First-principles data

When Cu1 O6 Ru1 Sr2(100) surface (I4/m, no. 87) (slab thickness = 10.5 Å) is calculated with r²SCAN, the magnetization M is 0.2 Bohr magnetons per atom.
When Bi3 S2 Sb1 Se4 (Pm, no. 6) is calculated with r2SCAN+D3(BJ)+SOC, the mixing energy relative to Sb2SSe2 and Bi2SSe2 in the R3m structure is -1.168 meV per atom.
When a neutral Hf vacancy in HfSnS2 (R-3m) (36-atom cell) is calculated with r²SCAN, the N(E) within ~0.4 eV of E_F is 0.324 states/eV per atom.
We ran r2SCAN+SOC on Cu2 Sn1 Te3(100) surface (Imm2, no. 44) (slab thickness = 8.6 Å) (remark: doubtful: it includes the strain energy of another functional's geometry) and found that its γ_surf is 0.3 J/m2.
We ran r²SCAN on the Ru(In) defect in thortveitite-type In2Si2O7 (site fraction 1/6) (remark: doubtful) and found that its theoretical max. energy gap near E_F is 1.170 eV.
When O6 Sb1 Sr2 Y1 (R-3, no. 148) is calculated with vdW-DF2, the directional harmonic mean hole mass ⟨1/m_h*⟩⁻¹ is 3.506 m₀.
When a sheet of F8 Ge2 Zr1 (C2/m, no. 12) (layer count 2) is calculated with r2SCAN+rVV10, the CBM depth below vacuum is 2.4 eV.
We ran MS-PBEl on the Sb(Te) defect (next to 4 Ag and 2 Bi) in Ag3 Bi1 Te4 (C2/m, no. 12) (site fraction 1/12) and found that its N(E) within ~0.4 eV of E_F is 0.424 states/eV per atom.
When Co substituting for Ni in B2 NiMn (Pm-3m) (1 in 16) is calculated with PBEsol, the N(E) within ~0.4 eV of E_F is 0.789 states/eV per atom, the spin polarization near the Fermi level is -34.20 %, the total spin magnetic moment of the cell is 69.66 μB and the largest atomic spin magnetic moment is 3.438 μB.
We ran optPBE-vdW on a neutral Sr-on-Mg antisite in BaSrMg2Si2 (P4mm) (24-atom cell, from the pure elements) (remark: doubtful: it includes the strain energy of another functional's geometry) and found that its energy of formation is 1.0 eV.
When Ge substituting for B (site 2 of 2) in SrB4O7 (Pmn21) (1 in 16) is calculated with AM05, the total spin magnetic moment of the cell is 1 μB and the largest atomic spin magnetic moment is 0.321 μB.
We ran rev-vdW-DF2 on As substituting for Cu in CuC2N3 (Cmcm) (1 in 6) (remark: doubtful: the moment doesn't fit the electron count, so bands are partly filled on this k-mesh) and found that its total spin magnetic moment of the cell is 1.625 μB and its largest atomic spin magnetic moment is 0.519 μB.
We ran PBEsol on Ni1 Pd9 Sn2 (P4/mmm, no. 123) (remark: not the ground state; doubtful) and found that its formation energy is -0.3 eV/atom.
When Ba1 Mn1 P2 Rh1(100) surface (I-4m2, no. 119) (slab thickness = 7.8 Å) is calculated with HSE06 (remark: doubtful), the E_vac − E_F is 3.5 eV.
When S4 Se2 Sn2 Zr1 (C2/m, no. 12) is calculated with r2SCAN+rVV10, the cell volume per atom is 24 Å^3/atom.
When Ca3 Ga3 Hf2 Ir3 Ti1 (Imm2, no. 44) is calculated with HSE06, the compression modulus is 133 GPa.
We ran r2SCAN+SOC on Cu1 Y1 Zn1(10-10) surface (P-62m, no. 189) (slab thickness = 6.1 Å) and found that its N(E) within ~0.2 eV of E_F is 0.888 states/eV per atom.
We ran PBEsol on F6 In1 Mo1 Zn1(11-20) surface (P312, no. 149) (slab thickness = 5.5 Å) and found that its ionisation energy is 4.8 eV.
We ran r²SCAN on the Si(O) defect in rock salt BaO (with 6.25% silicon) and found that its a-axis lattice constant is 5.630 angstrom, its average distance from the dopant site to its 6 nearest neighbors is 3.061 angstrom and its change in cell volume per atom is 4.717 %.
When CaMg2SbAs (P3m1) is calculated with evGW0@r2SCAN, the theoretical energy band gap is 1.9 eV.
When C3 Hf4 N1 (P4/mmm, no. 123) is calculated with PBEsol, the compression modulus is 258 GPa.
When C3 N5 Zr8 (Cm, no. 8) is calculated with PBEsol, the N(E) within ~0.4 eV of E_F is 0.260 states/eV per atom.
When Ir1 Ru2 W1 (Cmcm, no. 63) is calculated with LDA, the formation energy is -0.2 eV/atom.
When Ag1 As2 (P2_1/c, no. 14) is calculated with HSE06 (remark: doubtful: it includes the strain energy of another functional's geometry), the formation energy is 0.0 eV/atom.